Calculated properties

substitution of C3H4N2 for H2O in aqueous [Pd(H2O)4]²⁺ to form [Pd(C3H4N2)(H2O)3]²⁺, ligand, in any protonation state: imidazole by r2SCAN-D4/SMD//B3LYP-D4 with 12 explicit outer waters (remark: the same calculation in ωB97M-V/SMD missed its lab check; the method's mean absolute error on like measurements is 1.9 log units; a structure keeps a stray imaginary mode) -> log10 of the stability constant at 25 °C 11.8
a-InGaZnO4 cooled at a rate of 270 × 10¹² K/s, Ga atom (bonded to 4 O at 1.78 to 1.92 Å), defect-free, quenched sample 1 by LAK on r2SCAN geometries (remark: such values missed their lab check; a learned potential made the glass; the sign means little, as η is near 1) -> NQCC C_Q for Ga-71 -18.3 MHz
monoclinic HfO2 in P2_1/c, substitutional tellurium on the oxygen site, in its lowest form at each charge by HSE06 (remark: the supercell may bias an open shell's anisotropy; not checked against measurements) -> formation energy shift per percent of tensile biaxial (001) strain, q = -1, at E_F = E_V -499 meV/%, formation energy change per unit tensile strain under [100] uniaxial stress, q = -1, E_F at the valence band maximum -133 meV/%
ScSi(010) surface reaction cyclo[CH(SiCl2)CHCHCHCH](ad) → cyclo[CH(SiCl)CHCHCHCH](ad) + Cl(ad) (Sc/Si-terminated, axis convention c < a < b) by r2SCAN+rVV10//rev-vdW-DF2 (remark: not checked against measurements; the program warned about an electronic state) -> reaction energy relative to isolated adsorbed species, without coadsorbate interactions 0.19 eV
H-loss channel forming CH3CHCF3⁻ in DEA to gaseous CF3CH2CH3, parent molecule: 1,1,1-trifluoropropane by CCSD(T)//ωB97X-D3(BJ) (remark: not checked against measurements) -> thermochemical reaction threshold ΔE(0 K) 3.19 eV
the reaction MoF6* → MoF5* + F* on Mo(110) precovered with 10.7 NH per nm², 1.12 nm² cell by r2SCAN+rVV10//rev-vdW-DF2 (remark: the same calculation in rev-vdW-DF2 missed its lab check on clean surfaces' barriers; DFT didn't follow the whole path; the clean surface's value is doubtful; it binds differently on the clean surface) -> E_TS(covered) − E_TS(clean), both relative to the gas phase 0.37 eV
MoO2Cl2 adsorbed at the bare (001) face of β-Mo2N, coverage 0.69 per nm², intact by vdW-DF2 (remark: the surface is metastable, as it has a lower form) -> shortest bond from adsorbate O to surface Mo 2.02 Å
Ni3Al in Pm-3m, carbon trapped by the aluminum vacancy, C next to 6 Ni, including the vacancy's formation, C taken from CH4 with release of H2, removed Al referred to the pure element by PBEsol on rescaled r2SCAN geometries (remark: not checked against measurements; run without spin, though r2SCAN would give the crystal moments) -> solution energy without ZPE correction 4.56 eV, impurity solution energy after r2SCAN zero-point correction 4.03 eV
Si2ON2 in Cmc2_1, substitutional rhodium on the silicon site by r2SCAN with HSE06 band edges (remark: such peaks were too low in GaN) -> emission maximum assuming radiative electron capture by a center of charge 0 2.65 eV
transition state of the gas-phase silylation WH2Cp2 + SiH4 → WH(SiH3)Cp2 + H2, singlet path by ωB97X-D3(BJ) -> absolute frequency of the imaginary mode 1059 1/cm, length of the additional H-Si bond between the two reactants 1.77 Å, order of the additional hydrogen-silicon bond between the two reacting species from Mayer analysis 0.25, net charge of the first reactant fragment from Hirshfeld population analysis 0.42 e
aqueous conversion of [Zr(C3H3O4)(OH)(H2O)5]²⁺ (dodecahedral, singlet, ligand bound by 2 carboxyl O, protonated at carboxyl O) to [Zr(C3H3O4)(OH)(H2O)5]²⁺ (capped octahedral, singlet, ligand bound by 1 carboxyl O, protonated at carboxyl O), ligand, in any protonation state: malonate by ωB97M-V/SMD//B3LYP-D4 with no outer waters (remark: not checked against measurements) -> standard Gibbs free energy change at 25 °C 8.2 kJ/mol
organosilicate glass (SiCOH) with one methyl group to three Si (modelled as Si30C10O55H30), reaction Si-O + H2 → Si-H + H-O of one molecule with one Si-O bond, at one 1.62 Å bond picked for a low transition state, with the attacked Si bonded to 4 O, and the leaving O to 2 Si at an angle of 122° to the bond, before the molecule comes by r2SCAN+rVV10 (remark: the glass is a bond-switching model) -> QTAIM charge of the attacked Si center 3.26 e, Bader charge on the leaving O atom -1.63 e
methylated amorphous SiO2 (a model of SiOCH), with 2.8 Si-CH3 and 1.4 OH per nm², pinacolborane adsorbed, 1.45 nm² cell by ωB97M-V//r2SCAN+rVV10 (remark: not checked against measurements; one patch of a glass that a learned potential made; the slab may have a lower form) -> molecular adsorption energy, E(surface + molecule) − E(surface) − E(molecule) -0.83 eV
the gas-phase reaction GeCl3I → GeCl2I + Cl by a collision-limit estimate on CCSD(T)//PBE0-D3(BJ) (remark: not checked against measurements) -> log10 of the upper-bound first-order rate constant (s⁻¹) in the high-pressure limit at 200 °C -21.9, log10 of the upper-bound first-order rate constant (s⁻¹) in the high-pressure limit at 300 °C -15.0, log10 of the upper-bound first-order rate constant (s⁻¹) in the high-pressure limit at 400 °C -10.2
Al(CH3)Cl2/Al3Sc(111) with mixed Al/Sc termination by RPBE//rev-vdW-DF2 (remark: the same calculation in rev-vdW-DF2 missed its lab check) -> E_ads (negative if bound) -0.78 eV, formation energy taking Al(s), CH4(g), HCl(g) and H2(g) as the reference states -2.20 eV
neutral La atom interacting with a neutral Ir atom in vacuum, lowest electronic state found, head-on collision, by centre-of-mass energy by scalar-relativistic LDA (remark: not checked against measurements; lacks spin-orbit coupling, which matters here) -> r_min at 1 eV 1.674 Å, r_min at 3 eV 1.646 Å, r_min at 10 eV 1.567 Å, r_min at 30 eV 1.432 Å, r_min at 100 eV 1.223 Å, r_min at 300 eV 1.008 Å
NiSi(010) (clean surface, Pnma indexing, b = shortest axis), O atom (bonded to H and C, and to Si of the surface) of intact adsorbed EtOH, coverage 0.89 per nm² by PBEsol ΔSCF on r2SCAN+rVV10 geometries (remark: not checked against measurements; the thin slab distorts; the surface is metastable, as it has a lower form) -> core-level O 1s binding-energy shift (relative to O bonded to H and C in gaseous EtOH, after adding the adsorbate-free surface's work function) -0.21 eV
LiF(100) facet, reaction Li* + F* + CH4(g) → Li vacancy + Li(CH3)(g) + HF(g) at a top Li atom (originally bonded to 5 F), 1.18 nm² cell by ωB97M-V//r2SCAN+rVV10 (remark: r2SCAN+rVV10 missed its lab check on which materials etch) -> overall reaction energy, normalized per atom removed 6.65 eV
C in Fd-3m, Ru on C's site by DD-RSH-CAM (remark: less sure for a partly filled d or f shell) -> (+1/0) thermodynamic transition level above the valence band edge 0.28 eV, (+1/0) thermodynamic transition level below the conduction band edge 5.28 eV, (0/-1) thermodynamic transition level above the valence band edge 5.10 eV, (0/-1) thermodynamic transition level below the conduction band edge 0.46 eV
S at the Cu(111)/TiN(111) coincidence interface with N-terminated TiN, most stable site, one solute atom per 0.66 nm², matched at 4:3 surface cells, rotated by 30°, TiN strained by -2.4% and -2.4% by r2SCAN (remark: an idealized interface, with no sites tried inside the TiN) -> d_min(S-Cu) at the S solute 2.26 Å, d_min(S-N) at the S solute 2.40 Å, Bader charge of the S solute -0.68 e, sulfur solute atomic volume from Voronoi analysis 11.2 Å3
hydroxylated monoclinic ZrO2(-111), with 4.5 bridging OH per nm², Cl atom (in Cl3Hf; bonded to Hf, and to Zr of the surface) of the adsorbed product of the step O-H* + HfCl4 → O-HfCl3* + HCl, coverage 0.75 per nm² by r2SCAN on r2SCAN+rVV10 geometries (remark: the product may have lower forms) -> Bader charge on Cl in the ground state -0.72 e, Bader charge on core-ionised Cl, counting the hole's positive charge 0.03 e, number of electrons gained by the adsorbate on core-hole formation from Bader analysis, which overestimates the charge transfer 0.22
the reaction 1/2 [NiCl2]2(g) + 6 SiH3Cl(g) → NiSi2(s) + 4 SiCl2(g) + 9 H2(g) by r2SCAN+rVV10//rev-vdW-DF2 (remark: this method missed its lab check, putting depositions too far uphill) -> electronic contribution to the reaction energy 3.13 eV, reaction free energy ΔG(T = 200 °C, p_i = 1 bar for each gas) -0.86 eV, reaction free energy ΔG(T = 300 °C, p_i = 1 bar for each gas) -1.60 eV, reaction free energy ΔG(T = 400 °C, p_i = 1 bar for each gas) -2.34 eV
layer of C adatoms on the Si-terminated C49-TiSi2(021) surface (a < c < b setting), 1.36 nm² cell by rev-vdW-DF2 -> Φ at 5.9 adsorbates per nm² 4.70 eV, mean net charge per adsorbate from Bader analysis, coverage 5.9 per nm² -2.22 e, Φ at 7.4 adsorbates per nm² 4.66 eV, mean net charge per adsorbate from Bader analysis, coverage 7.4 per nm² -2.20 e
amorphous InGaZnO_x (In/Ga/Zn molar ratio 10/1/1), In atom (with a share of the trapped electrons; neighbours O at 2.10, 2.19, 2.29 and 2.38 Å; nearest metal Ga at 3.05 Å; 4.1 Å from the defect) at interstitial H (charge -1; as a hydroxyl; nearest metals Zn at 2.3 Å, Ga at 2.4 Å, In at 2.6 Å, In at 2.6 Å and In at 2.9 Å) by r2SCAN (remark: not checked against measurements; a learned potential made the glass; it may ionize in a larger cell; metals trap two of the electrons, and in HSE06 such forms are almost never as stable as charge +1; includes a lasting rearrangement of the glass; without the cell's charged background, about 0.2 eV higher per unit of positive charge; with the core hole its sign may differ) -> initial-state In 1s core-level binding energy shift relative to the In average in the defect-free film 0.59 eV, change in the atom's initial-state In 1s binding energy on introducing the defect 0.56 eV
carbon-depositing step CNH2* → NH2* + C* on the (10-11) face of ruthenium by r2SCAN+rVV10//rev-vdW-DF2 (remark: not checked against measurements) -> reaction energy relative to isolated adsorbed species, without coadsorbate interactions -0.88 eV
clean (111) surface of copper, C atom (bonded to 2 H and 2 C; one of 2 alike) of intact adsorbed tricarbonyl(1,3-cyclohexadiene)ruthenium, coverage 1.14 per nm² by r2SCAN ΔSCF on r2SCAN+rVV10 geometries (remark: not checked against measurements; at best metastable, as a reacted form is lower) -> initial-state part of the C 1s shift (relative to C bonded to 2 H and 2 C in gaseous Ru(chd)(CO)3, after adding the adsorbate-free surface's work function) 1.05 eV
aqueous-phase conversion of [TeOF4(OH)]⁻ to [TeO2F4]²⁻ with release of H⁺ by PBE0-D3(BJ)/SMD//B3LYP-D4 with 12 explicit outer waters (remark: the same calculation in ωB97M-V/SMD missed its lab check; the method's mean absolute error on like measurements is 2.2 log units) -> acidity constant pK_a at 25 °C 4.3
amorphous In-Ga-Zn oxide (In:Ga:Zn = 2:1:3), O atom (bonded to 1 In, 1 Ga and 2 Zn; 3.70 Å from the defect) at an O vacancy holding two H (charge +2; as one H on metal and a hydroxyl; the missing O was bonded to 1 In and 3 Zn; nearest metals Zn at 1.7 Å, Zn at 2.2 Å, Zn at 2.2 Å, In at 2.5 Å and Zn at 3.0 Å) by LAK on r2SCAN geometries (remark: such values missed their lab check; a learned potential made the glass) -> ¹⁷O quadrupole coupling C_Q (eQV_zz/h) -3.05 MHz
dissociation of surface-bound cyclo[CH2CH2CH2CH2CH2] into cyclo[CH2CH2CH2CH2CH]* and H* on TaSi2(10-12) terminated by Si by optB88-vdW//rev-vdW-DF2 (remark: the same calculation in rev-vdW-DF2 missed its lab check; the barrier may be too low, as DFT didn't follow the whole path) -> reaction barrier measured from the adsorbed reactant 1.31 eV, transition-state energy relative to the gas-phase reactant 0.78 eV
Rh(211) surface under thermal ALD of Rh with [RhCl(PF3)2]2 and N2H4 supplied in turn, doses: 10 Pa for 2 s then 100 Pa for 10 s, with 5 s purges by a mean-field microkinetic model on rev-vdW-DF2 (worse than guessing on published processes) (remark: this model missed its lab check; every site acts as a step edge in the model; near this end, growth may be false, as it's under a layer whose volatility is assumed) -> ALD window start temperature (temperature scan 50 to 400 °C) 50 °C
Ca3TlN in Pm-3m, r2SCAN structure by HSE06 + Boltzmann transport with a constant relaxation time (remark: the same calculation in r2SCAN missed its lab check on Hall coefficients for a constant mean free path; the mean Hall coefficient's sign depends on the scattering that is assumed) -> 295 K ordinary Hall coeff. (low field, − for electrons, + for holes) 2.02 ×10⁻¹⁰ m³/C
non-crystalline In-Zn oxide of metal composition In:Zn = 1:5, O atom (neighbours Zn at 2.03 Å (which has 4 O), In at 2.15 Å (5 O), In at 2.21 Å (5 O), In at 2.28 Å (6 O); 2.7 Å from the defect) at an O vacancy (charge 0; the missing O was bonded to 1 In and 3 Zn; nearest metals Zn at 1.7 Å, Zn at 1.8 Å, Zn at 2.1 Å, In at 2.2 Å and Zn at 2.9 Å) by r2SCAN (remark: such values missed their lab check; a learned potential made the glass; it may ionize in a larger cell) -> ¹⁷O quadrupole coupling C_Q (eQV_zz/h) -1.32 MHz, EFG asymmetry parameter η 0.53